DFT results

formula, space group, case, method, result
GaN, -, Sc dopant on a Ga site, r²SCAN, Bader charge of the Sc atom in charge state 0 1.89 e
ScF3(100) at its fivefold site, -, "top Sc atom (originally bonded to 5 F) carrying 1 HCOO (the surface has 1 F fewer), 1.62 nm² cell", r2SCAN+rVV10, net Bader charge on the Sc atom 2.28 e; total Bader charge on the ligands -0.69 e; displacement of the Sc atom away from the surface 0.06 angstrom; shortest Sc–surface bond length 2.01 angstrom; number of unbroken bonds between the Sc atom and the surface 5
α-Ga2O3, R-3c, Sc on Ga's site, r²SCAN, Bader charge of the Sc atom in charge state 0 2.10 e
C, Fd-3m, Sc on C's site, r²SCAN, Bader charge of the Sc atom in charge state +2 1.53 e; Bader charge of the Sc atom in charge state +1 1.48 e; Bader charge of the Sc atom in charge state 0 1.46 e; Bader charge of the Sc atom in charge state -1 1.44 e